{"formula": "HfTiMoNi", "sg": "#216", "xc": "DFT-r2SCAN", "real permittivity ε′ at 633 nm": -3.9, "imaginary part of the dielectric function at 633 nm": 24}
{"formula": "CaAgSi2", "sg": "#63", "xc": "DFT-r2SCAN", "real permittivity ε′ at 633 nm": 1.9, "imaginary part of the dielectric function at 633 nm": 13}
{"formula": "Mg3RhPt2", "sg": "#123", "xc": "DFT-r2SCAN", "real permittivity ε′ at 633 nm": -15, "imaginary part of the dielectric function at 633 nm": 15}
{"formula": "Y2NbIr3", "sg": "P63/mmc", "xc": "DFT-r2SCAN", "real permittivity ε′ at 633 nm": 4.5, "imaginary part of the dielectric function at 633 nm": 23}
{"formula": "Sc2HfZrO", "sg": "P4/mmm", "xc": "DFT-r2SCAN", "real permittivity ε′ at 633 nm": -4.1, "imaginary part of the dielectric function at 633 nm": 19}
{"formula": "LaY2MgCo", "sg": "#123", "xc": "DFT-r2SCAN", "real permittivity ε′ at 633 nm": -5.4, "imaginary part of the dielectric function at 633 nm": 14}
{"formula": "Ag2As3Se6", "sg": "C2/m", "xc": "DFT-r2SCAN", "real permittivity ε′ at 633 nm": 23, "imaginary part of the dielectric function at 633 nm": 18}
{"formula": "BaLaMg10", "sg": "Pmmm", "xc": "DFT-r2SCAN", "real permittivity ε′ at 633 nm": -12, "imaginary part of the dielectric function at 633 nm": 17}
{"formula": "TiTaMnRh", "sg": "#99", "xc": "DFT-r2SCAN", "real permittivity ε′ at 633 nm": 9.2, "imaginary part of the dielectric function at 633 nm": 22}
{"formula": "BaZnIn2Sn", "sg": "#107", "xc": "DFT-r2SCAN", "real permittivity ε′ at 633 nm": 0.42, "imaginary part of the dielectric function at 633 nm": 29}
{"formula": "Ni4GaP", "sg": "#26", "xc": "DFT-r2SCAN", "real permittivity ε′ at 633 nm": 1.6, "imaginary part of the dielectric function at 633 nm": 22}
{"formula": "AgGa6Al5", "sg": "#12", "xc": "DFT-r2SCAN", "real permittivity ε′ at 633 nm": -31, "imaginary part of the dielectric function at 633 nm": 36}
{"formula": "NiIr2", "sg": "#164", "xc": "DFT-r2SCAN", "real permittivity ε′ at 633 nm": -23, "imaginary part of the dielectric function at 633 nm": 26}
{"formula": "La2AgIn7", "sg": "#99", "xc": "DFT-r2SCAN", "real permittivity ε′ at 633 nm": -5.0, "imaginary part of the dielectric function at 633 nm": 28}
{"formula": "NbRuZn4", "sg": "#216", "xc": "DFT-r2SCAN", "real permittivity ε′ at 633 nm": 9.0, "imaginary part of the dielectric function at 633 nm": 35}
{"formula": "In3Bi2", "sg": "#15", "xc": "r2SCAN+rVV10", "real permittivity ε′ at 633 nm": -13, "imaginary part of the dielectric function at 633 nm": 32}